Au7Pd3Sn2Bi3 (P3m1) was studied in PET-OMAD-S (machine-learned potential), where its formation energy per atom equals -0.08 eV per atom.
Within RPBE, Al5P4Sb (I-4) (remark: doubtful: it includes the strain energy of another functional's geometry) is found to have a formation energy per atom of -0.51 eV per atom.
TaNbCo6 (P4/mmm) (+4.5% strain along the [001] axis, no transverse cell relaxation) was studied in PBEsol (remark: doubtful), where its total energy per atom referenced to zero strain equals 27.24 meV atom⁻¹.
GeSi7C8 (R3m) (ε_[0001] = -3%, uniaxial) was studied in revPBE, where its theoretical band gap E_g equals 1.68 eV.